Computed values

NbB2 in P6/mmm, vacancy-mediated migration of Rh, substitutional on the Nb site, paired with V_Nb
functional: RPBE on r2SCAN geometries
remark: the same calculation in r2SCAN missed its lab check
Ea for diffusion at constant cv: 4.52 eV

RuTi in Pm-3m, vacancy-mediated migration of Ca, substitutional on the Ti site, paired with V_Ti
functional: PBEsol on r2SCAN geometries
remark: the same calculation in r2SCAN missed its lab check; may not be converged with the cell's size; an upper bound
Ea for diffusion at constant cv: 2.71 eV

HfN in Fm-3m, vacancy-mediated migration of Be, substitutional on the Hf site, paired with V_Hf
functional: r2SCAN
remark: this method missed its lab check
Ea for diffusion at constant cv: 3.20 eV

Ti2N in P4_2/mnm, vacancy-mediated migration of Cr, substitutional on the Ti site, paired with V_Ti
functional: PBEsol on r2SCAN geometries
remark: the same calculation in r2SCAN missed its lab check
Ea for diffusion at constant cv: 2.55 eV

TiSi2 in Cmcm, vacancy-mediated migration of Hf, substituting for Ti, with an Ti vacancy partner, cell setting a < c < b
functional: r2SCAN
remark: this method missed its lab check
Ea for diffusion at constant cv: 5.61 eV

IrSi in Pnma, In migration by the vacancy mechanism, on Si's site, paired with a vacancy of Si, axes b < a < c
functional: PBEsol on r2SCAN geometries
remark: the same calculation in r2SCAN missed its lab check; an upper bound
Ea for diffusion at constant cv: 1.19 eV

NiSi in Pnma, vacancy-mediated migration of Sc, substitutional on the Ni site, paired with a Ni vacancy, b < a < c setting
functional: r2SCAN
remark: this method missed its lab check; an upper bound
Ea for diffusion at constant cv: 1.41 eV

VN in P-6m2, vacancy-mediated migration of Li, on the V sublattice, in a pair with one V vacancy
functional: r2SCAN
remark: this method missed its lab check; a structure wasn't relaxed in its final electronic state
Ea for diffusion at constant cv: 1.67 eV

RhAl in Pm-3m, La migration by the vacancy mechanism, on Al's site, paired with a vacancy of Al
functional: RPBE on r2SCAN geometries
remark: the same calculation in r2SCAN missed its lab check; an upper bound
Ea for diffusion at constant cv: 1.49 eV

TiSi in Pnma, vacancy-mediated migration of W, on the Ti site, paired with a V_Ti, axes b < c < a
functional: r2SCAN
remark: this method missed its lab check
Ea for diffusion at constant cv: 3.83 eV

MoC in P-6m2, vacancy-mediated migration of W, substitutional on the Mo site, paired with V_Mo
functional: PBEsol on r2SCAN geometries
remark: the same calculation in r2SCAN missed its lab check
Ea for diffusion at constant cv: 3.51 eV

Ru2Al3 in I4/mmm, vacancy-mediated migration of Ta, starting from Ta_Ru + V_Ru, lowest-energy pair with Ta moved to the Al site
functional: r2SCAN
remark: this method missed its lab check; an upper bound
Ea for diffusion at constant cv: 3.16 eV